crystal; symmetry; case; functional; remark; result; experimental value
AlHfNbO6; P42nm; -; HSE06; -; calculated band-gap energy 4.06 eV; -
calcium manganese gallium germanide (Ca₃MnGa₃Ge₂); -; slab cut parallel to the (10-10) plane, film thickness ~12 Å, plane indexed on the ordered lattice, Mg replacing the outermost Ca atoms; r2SCAN; -; "density of states within about 0.2 eV of the Fermi energy 0.332 states/eV per atom; DOS spin polarization near EF -24.31 %; largest atomic spin magnetic moment 3.826 μB"; -
zirconium titanium nickel antimonide (Zr₃Ti₃NiSb₂); P31m, no. 157; neutral Sb on the Ti site, 27-atom supercell; PBEsol; -; density of states within about 0.4 eV of the Fermi energy 0.870 states/eV per atom; -
Pb3Sn2S4Se; I4mm; (100) surface, 6.2 Å film; optB88-vdW; doubtful: the cells may differ in a second way, such as a distortion that only some of them made, so their differences needn't come from the stated change; ionization potential 4.36 eV; -
magnesium iridium oxide (MgIr₂O₆); P4₂/mnm, no. 136; -; MACE-MPA-0 (machine-learned potential); -; "single-crystal elastic constant C44 76.89 GPa; Poisson's ratio (Hill) 0.342"; -
ordered W₀.₅Mo₀.₅Se₁.₅Te₀.₅; P-3m1, no. 164; Bi on the Te site, substitution level 1/8; HSE06+D3(BJ); doubtful: a hybrid seldom loses a moment, so this one has probably kept a false state from its start; "calculated largest eigenvalue gap in the neighborhood of the Fermi level 1.024 eV; calculated energy gap between occupied and unoccupied states 0.000 eV; net spin magnetisation per cell 0.000 μB; largest atomic spin magnetic moment 0.000 μB"; -
KMgZn₃Bi₃ intermetallic; R3m, no. 160; -; PET-OMat-S (machine-learned potential); -; E_form -0.07 eV atom⁻¹; -
ordered BaNiSi₀.₂₅Ge₁.₇₅; Cm, no. 8; -; PET-OMat-S (machine-learned potential); -; cell volume per atom 22.0 Å³/atom; -
ordered Mg₀.₂₅Hg₀.₇₅Se₀.₂₅Te₀.₇₅; Pmm2, no. 25; -; r2SCAN; -; compression modulus 41 GPa; -
ordered In₀.₅Al₀.₅P₀.₁₂₅As₀.₈₇₅; R3m, no. 160; neutral vacancy on the In sublattice (site 1 of 4), 48-atom supercell; PBEsol; doubtful; "net spin magnetisation per cell 0.141 μB; largest atomic spin magnetic moment 0.035 μB"; -
Rb₂PdSSe; Cmc2₁, no. 36; (1 0 0) surface plane, film 7.4 angstroms in thickness; MS-PBEl; -; ionization potential 2.63 eV; -
yttrium tungsten nitride (YWN₃); Ama2, no. 40; (0 1 0) surface plane, film 7.2 angstroms in thickness; HSE06; -; calculated lowest direct bandgap 3.067 eV; -
Zr10FeSb5; C2; neutral Sb vacancy (next to 2 Fe and 8 Zr), 32-atom cell, from the pure elements; PBEsol; -; formation enthalpy 3.91 eV; -
ceria (cerium(IV) oxide); Fm-3m, no. 225; (1 1 1) surface plane, film 6.2 angstroms in thickness; r2SCAN; -; surface energy γ 0.86 J/m^2; CeO2 (Fm-3m): mean surface energy 1.16 J/m² (surface enthalpy, anhydrous surface, averaged over facets, calorimetry on nanoparticles)
NbMo3S8; Cm; sheet, 2 layers; r²SCAN+D3(BJ); -; density of states within about 0.2 eV of the Fermi energy 0.282 states/eV per atom; -
ZrS₂I₂; C2/m, no. 12; atomically thin sheet, thickness of 4 layers; r²SCAN+D3(BJ); -; cleavage energy Ecl 0.21 J/m^2; -
Cs3PtO4; I4/mmm; (100) surface, 10.1 Å film; r2SCAN; -; calculated band-gap energy 0.00 eV; -
Ba₄Li₃AgCu₄As₈; I-42m, no. 121; -; r2SCAN; -; E_form -0.77 eV atom⁻¹; -
paramontroseite vanadium(IV) oxide; Pnma, no. 62; (1 0 0) surface plane, film 13.9 angstroms in thickness; WC; doubtful: it includes the strain energy of another functional's geometry; surface energy γ 0.58 J/m^2; -
Sr₂CuSO₂; Immm, no. 71; -; PBEsol; -; density of states within about 0.4 eV of the Fermi energy 0.144 states/eV per atom; -
Ni₃Ag₆In₂ intermetallic; C2/m, no. 12; -; r2SCAN; -; calculated band-gap energy 0.00 eV; -
zircon-type scandium orthovanadate; -; W on the vanadium site, substitution level 1/6; PBEsol; -; energy of substitution 2.28 eV; -
ordered Mg₀.₂Cd₀.₈Se₀.₂Te₀.₈; Cm, no. 8; neutral vacancy on the Cd sublattice (site 2 of 4), vs. pure elements, 30 atoms/cell; r2SCAN; doubtful; formation enthalpy 3.26 eV; -
bixbyite indium sesquioxide; -; Co on the In site (site 1 of 2), substitution level 1/16; r2SCAN; doubtful: the run may have ended in a false, metastable or unconverged electronic or spin state; "calculated largest eigenvalue gap in the neighborhood of the Fermi level 0.913 eV; calculated energy gap between occupied and unoccupied states 0.000 eV"; undoped In2O3 (bixbyite, Ia-3): band gap 2.7 eV (indirect, from optical absorption, approximate)